Formula, System, Method, d(B–Si) at the TS (bond formed) [Å], d(H–Si) at the TS (bond formed) [Å], d(B–H) at the TS (bond cleaved) [Å], Lower limit of the transition-state imaginary frequency [cm⁻¹]
"clean Si(001) 2×1 surface, four-dimer cell", "reaction BH3(g) → BH2* + H* (dissociative adsorption) at the two atoms of one dimer (bare Si and bare Si), 1.18 nm² supercell", r2SCAN+rVV10, 1.97, 1.52, 1.93, 282